* Mo (space group Im-3m, #229), freestanding 0.67-nm-thick (110)-oriented thin film, d = 3 ML, current parallel to [1-1-1], T = 300 K: PBEsol on rescaled r²SCAN geometries (remark: not checked against measurements) G$_{ball}$/W (ΔE$_{F}$ = -0.2 eV) 15.4 G₀/nm, G$_{ball}$/W (ΔE$_{F}$ = -0.1 eV) 14.6 G₀/nm, G$_{ball}$/W (ΔE$_{F}$ = +0.1 eV) 14.5 G₀/nm, G$_{ball}$/W (ΔE$_{F}$ = +0.2 eV) 14.9 G₀/nm
* ScAl$_{3}$ (space group Pm-3m, #221), freestanding 1.89-nm-thick (111)-oriented thin film, 8 atomic planes, ordered array of 3.5 N adatoms per nm² on the upper surface, at 300 K, current flow in the [10-1] direction: RPBE on rescaled r²SCAN geometries (remark: not checked against measurements) ballistic conductance per unit width G/W 8.46 G₀/nm, ballistic conductance per unit cross-sectional area 0.343 ×10¹⁵ S/m², (G$_{bal}$/A)/(G$_{bal}$/A)_bulk 0.611, σ/σ$_{bulk}$ (same constant τ) 0.339, ballistic conductance relative to the clean film along the same crystal direction 0.905